{"formula": "amorphous In-Ga-Zn oxide (In:Ga:Zn = 3:1:1)", "case": "In atom (bonded to 6 O; 3.37 Å from the defect) at interstitial H (charge -1; as H on metal; nearest metals Zn at 1.6 Å, In at 2.0 Å, In at 2.7 Å, Ga at 3.1 Å and In at 3.4 Å)", "xc": "HSE06 on r2SCAN geometries", "remark": "such values missed their lab check, which had only other elements; a learned potential made the glass; usually not the lowest form at this charge", "¹¹⁵In quadrupolar coupling constant C_Q [MHz]": -196}
{"formula": "F⁻-induced rupture of the Si–Si bond in the model silicon cluster SiH(OH)2-SiH3 in water with NH4⁺ present", "case": "3 further explicit waters, etchant at 1 mol/L, its parts already together, associative path", "xc": "ωB97M-V/SMD//B3LYP-D4", "remark": "this method missed its lab check", "gas-phase electronic energy term in the Gibbs free energy barrier ΔG‡ at 25 °C [kJ mol⁻¹]": -6.5, "continuum solvation contribution to ΔG‡ at 25 °C [kJ mol⁻¹]": -9.5, "vibrational zero-point term in the activation Gibbs energy at T = 25 °C [kJ mol⁻¹]": 8.8, "thermal enthalpy contribution to ΔG‡ at 25 °C [kJ mol⁻¹]": -1.0, "entropy correction (-TΔS) to the Gibbs activation energy at 25 °C [kJ mol⁻¹]": 53.7}
{"formula": "tetragonal rutile SnO2", "case": "Cd substitutional on Sn (Cd_{Sn}), charge +1, spin 3/2, about C1 symmetry, nucleus: Cd with 6 O at 2.11 to 2.31 Å, part of the defect, 2.3 Å from the atom with the most spin", "xc": "HSE06", "remark": "the isotropic part lacks core polarization", "smallest-magnitude principal value of the ¹¹¹Cd hyperfine tensor [MHz]": 214, "middle-magnitude eigenvalue of the ¹¹¹Cd hyperfine tensor A [MHz]": 219, "¹¹¹Cd principal hyperfine coupling of largest magnitude [MHz]": 280}
{"formula": "single Ca atom on freestanding 1H-MoTe2 monolayer with one Te vacancy in the top Te layer", "case": "at the transition state for passing through", "xc": "r2SCAN+rVV10", "z (mid-plane of the sheet = 0) [Å]": -1.13, "Bader charge of Ca [e]": 1.28, "Hirshfeld spin moment of Ca [Bohr magnetons]": 0.05, "net magnetic moment (spin) [Bohr magnetons]": 0.0, "minimum Ca–Te distance [Å]": 2.69, "minimum Ca–Mo distance [Å]": 2.90}
{"formula": "adsorbate-free wurtzite-type ZnO(10-10)", "case": "surface Zn atom (bonded to 3 O, and to Cl of the adsorbate; 0.1 Å above the adsorbate-free surface's top heavy atom; one of 3 alike) beside reacted MoO2Cl2 (split into ClMoO2 (on O and Zn) and Cl (on Zn)), coverage 0.75 per nm²", "xc": "r2SCAN ΔSCF on r2SCAN+rVV10 geometries", "remark": "its lab check passed, but had no case like this; its calibration, in a metal, may not carry over; other products may be lower", "Zn 2p3/2 core ionization energy (relative to the vacuum level of the surface with no adsorbate, calibrated using one experimental peak) [eV]": 1026.71}
{"formula": "β-Si3N4 (0001) slab, Si-H coverage 6.0 nm⁻² and NH coverage 6.0 nm⁻²", "case": "etch step (*N)2(*NH)SiH + HF(g) + HF(g) → (*N)2SiHF···*NH2 + HF(g) (HF adding across the Si-N back bond (to *NH), with a second HF as the proton's relay), 1.50 nm² cell", "xc": "RPBE//r2SCAN+rVV10", "remark": "not checked against measurements", "pre-reaction coadsorption energy of the two molecules (negative values indicate binding) [eV]": -0.53, "energy of reaction for infinitely separated reactants and products [eV]": 0.42, "final-state energy relative to the separated reactants (products still adsorbed) [eV]": 0.18, "desorption energy E_des of the volatile product [eV]": 0.24}
{"formula": "SiH3CH3* dissociation to SiH2CH3* and H* on C6H6-precovered (1.7 nm⁻²), Si-terminated C54-TiSi2(111)", "case": "1.82 nm² cell", "xc": "optB88-vdW//rev-vdW-DF2", "remark": "the same calculation in rev-vdW-DF2 missed its lab check on clean surfaces' barriers; an adsorbed state may be short-lived", "forward activation barrier from the adsorbed reactant [eV]": 0.03}
{"formula": "a-InZnO (In:Zn = 1:5)", "case": "Zn atom (bonded to 4 O at 1.91 to 2.05 Å) (the lower in coupling of 2 such), defect-free, quenched sample 4", "xc": "HSE06 on r2SCAN geometries", "remark": "such values missed their lab check; a learned potential made the glass", "⁶⁷Zn C_Q [MHz]": 20.4}
{"formula": "clean (100) surface of germanium with p(2×2) ordering of buckled dimers", "case": "C atom (bonded to H, 2 C and Ru; one of 9 alike) of intact adsorbed RuCp2, coverage 0.78 per nm²", "xc": "r2SCAN on r2SCAN+rVV10 geometries", "remark": "partly dissociated, with a bond stretched by over 18%", "ground-state QTAIM charge of C [e]": -0.20, "q_Bader(C) with the core hole (hole charge included) [e]": -1.22, "Bader electron gain ΔN of the adsorbate in response to core ionization (overestimates the transferred charge)": 0.28, "difference between the highest and lowest initial-state C 1s shifts of like atoms [eV]": 0.46}
{"formula": "the reaction Me-amd* → CH3NC(CH3)NCH2* + H* on Ru(10-15) precovered with 23.6 B per nm²", "case": "1.35 nm² cell, Me-amd: N,N'-dimethylacetamidinate", "xc": "optB88-vdW//rev-vdW-DF2", "remark": "the same calculation in rev-vdW-DF2 missed its lab check on clean surfaces' barriers; the surface itself rearranges; the layer rearranges into a higher form than its reference, and a lower one may exist; the barrier may be far too high, as the path may not begin at the reactant's lowest pose; the search may have missed a lower arrangement of the layer; the barrier may be too low, as DFT didn't follow the whole path", "forward activation barrier from the adsorbed reactant [eV]": 1.48}
{"formula": "a-InGaO (In:Ga = 1:1)", "case": "O atom (bonded to 2 In and 1 Ga at 1.80 to 2.21 Å), defect-free, quenched sample 8", "xc": "r2SCAN", "remark": "such values missed their lab check; a learned potential made the glass; the sign means little, as η is near 1", "oxygen-17 quadrupolar coupling C_Q [MHz]": 4.46, "electric field gradient asymmetry parameter": 0.93}
{"formula": "alpha-Al2O3", "case": "Y-Ca pair (Y_{Al}–Ca_{Al}), charge 0, spin 1/2, about C1 symmetry, nucleus: Al with 6 O at 1.81 to 1.98 Å, 1.96 Å from the atom with the most spin", "xc": "DD-PBE0 on HSE06 geometries", "remark": "the isotropic part lacks core polarization", "²⁷Al isotropic hyperfine coupling constant [MHz]": -17.7, "b(²⁷Al) = (A_∥ − A_iso)/2 [MHz]": -0.49}